Calculated properties

rubidium hexabromoplatinate (Rb2PtBr6) [No. 164] / r2SCAN+rVV10 / theoretical density: 4.95 g/cm^3 / decomposition energy (negative if stable): 54 meV atom⁻¹ / E_coh: 2.99 eV per atom
yttrium nickel bismuth antimonide (Y3Ni3BiSb2) [No. 44] / r2SCAN meta-GGA / theoretical density: 7.67 g/cm^3 / decomposition energy (negative if stable): 1 meV atom⁻¹ / E_coh: 4.66 eV per atom
cobalt titanium niobium sulfide (CoTiNb2S6) [No. 182] / r2SCAN meta-GGA / theoretical density: 4.64 g/cm^3 / decomposition energy (negative if stable): 49 meV atom⁻¹ / E_coh: 5.22 eV per atom / DOS(E_F): 0.41 per eV per atom
Ga3AsTe3 [No. 8] / r2SCAN+rVV10 / theoretical density: 5.59 g/cm^3 / decomposition energy (negative if stable): 22 meV atom⁻¹ / E_coh: 3.19 eV per atom / DOS(E_F): 0.01 per eV per atom
lithium chromium fluoride (Li2CrF4) [No. 82] / r2SCAN+U / theoretical density: 2.75 g/cm^3 / decomposition energy (negative if stable): 147 meV atom⁻¹
gadolinium oxyhydride (GdHO) [No. 216] / DFT (PBE) / theoretical density: 7.40 g/cm^3 / decomposition energy (negative if stable): -34 meV atom⁻¹ / E_coh: 5.24 eV per atom
titanium molybdenum chloride (TiMoCl6) [No. 149] / r2SCAN+U+rVV10 / theoretical density: 3.06 g/cm^3 / decomposition energy (negative if stable): 6 meV atom⁻¹
nickel cobalt chloride (Ni2CoCl6) [No. 162] / r2SCAN+U / theoretical density: 3.33 g/cm^3 / decomposition energy (negative if stable): 1 meV atom⁻¹
magnesium rhodium arsenide (MgRh6As4) [No. 187] / r2SCAN meta-GGA / theoretical density: 9.37 g/cm^3 / decomposition energy (negative if stable): 24 meV atom⁻¹ / E_coh: 4.74 eV per atom / DOS(E_F): 0.44 per eV per atom
potassium yttrium tetrafluoride (KYF4) [No. 141] / DFT (PBE) / theoretical density: 3.64 g/cm^3 / E_coh: 5.29 eV per atom [measured: KYF4 (phase not stated): density 3.6 g/cm³]
LiGd5Tl2N2 [P4/mmm] / r2SCAN meta-GGA / theoretical density: 9.28 g/cm^3 / E_coh: 4.52 eV per atom / DOS(E_F): 0.172 per eV per atom
thulium manganese germanide (TmMn2Ge2) [No. 139] / r2SCAN meta-GGA / theoretical density: 7.99 g/cm^3 / decomposition energy (negative if stable): -25 meV atom⁻¹ / DOS(E_F): 0.52 per eV per atom